Simulation summary

[hybrid DFT (HSE06)] In2PdBr4Cl2 (I4/mmm, #139), uniaxially strained by -1% along [001]: volume = 30 Å³ per atom
[PET-MAD-S 1.6 (machine-learned potential)] Nb5Ge3 (I4/mcm, #140), (100)-plane biaxial strain: +0.5%: volume = 17 Å³ per atom